Simulation summary

When 2H-tungsten(IV) selenide (+1% biaxial strain in the (0001) plane) is calculated with HSE, the calculated band-gap energy is 1.31 eV. Measurements on unstrained WSe2 (P63/mmc) find a band gap of 1.16 eV (single crystal, indirect, photocurrent spectroscopy).
We ran GGA-PBEsol on 2H-germanium (-0.5% uniaxial strain along [11-20]) and found that its calculated band-gap energy is 0.00 eV.